First-principles data

compound & system & theory & remark & stable charge state across the a-In$_3$GaZn$_2$O$_8$ band gap [e] \\
\hline
Ga_Hf defect near the interface between amorphous HfO$_2$ and the amorphous In$_3$GaZn$_2$O$_8$ beneath it & 5.8 Å into the amorphous HfO2 from interface 1, at a site bonded to 6 O & DFT (r2SCAN) & one site in one model; shallow levels aren't counted & -1 \\